Calculations on Y2MoNbSi2 (P-4m2) with DFT-PBEsol (remark: doubtful: two programs disagree under PBEsol) yield a N(E) within ~0.2 eV of EF of 0.735 states/eV per atom.

With r²SCAN+SOC, we obtain for W2Al (I4/mmm) (on the lattice of V2Al) a N(E) within ~0.2 eV of EF of 0.755 states/eV per atom and a mean Fermi speed of 3.509 10⁵ m/s.